Computed values

crystal  symmetry  system  functional  remark  result
ordered ZnSe0.25S0.75  P-43m  Pd incorporated on the Zn sublattice (Pd_Zn), alloy with ordered site occupancies  DD-RSH-CAM  less sure for a partly filled d or f shell  transition level above valence band (+1/0) 0.63 eV; transition level below conduction band (+1/0) 3.08 eV; transition level above valence band (0/-1) 1.85 eV; transition level below conduction band (0/-1) 1.85 eV; transition level above valence band (-1/-2) 3.38 eV; transition level below conduction band (-1/-2) 0.33 eV
alpha-alumina  R-3c  Si-H pair (Si_Al–H_i), net magnetization 0 μB (q = 0), 1 μB (q = -1)  HSE  -  transition level above valence band (0/-1) 6.45 eV; transition level below conduction band (0/-1) 1.66 eV
4H-silicon carbide  -  Si-H pair (Si_C–H_i), h configuration on the C sublattice, M(q = 0) = 1 μ_B, M(q = -1) = 0 μ_B, with the q = -1 state metastable  HISS  one charge is never the lowest (negative U); this method missed its lab check  transition level above valence band (0/-1) 2.07 eV; transition level below conduction band (0/-1) 1.61 eV
wurtzite AlN  P63mc  interstitial Al, net spin 0 μB at charge +1 and 1 μB at charge 0  HSE  -  transition level above valence band (+1/0) 5.03 eV; transition level below conduction band (+1/0) 0.56 eV